Calculated properties

formula  symmetry  case  functional  E_surf [J m-2]
InAlNSb  R3m  (11-20) slab, 3.9 Å film  PET-MAD-S 1.6 (machine-learned potential)  0.26